1. diffusion of the Cu self-interstitial along the coincidence interface of Al-terminated θ-CuAl2(001) with two sheets of graphene, supercell with 3:20 surface unit cells, rotation angle 15°, in-plane strains in graphene of 3.5% and -0.4%: r2SCAN+rVV10 (remark: the same calculation in r2SCAN missed its lab check; an idealized interface) diffusion barrier along [010] 0.42 eV, diffusion barrier along [-100] 0.42 eV, lowest activation energy for migration along the boundary minus that in the bulk -0.34 eV, migration barrier in the easiest direction minus the bulk's, plus the segregation energy -0.96 eV
2. cubic La4RuCd in No. 216, geometry optimized at the r²SCAN level: PBEsol + Boltzmann transport with a constant mean free path (remark: the same calculation in r2SCAN missed its lab check) ordinary low-field Hall coefficient RH at 295 K (negative for electrons) -3.08 ×10⁻¹⁰ m³/C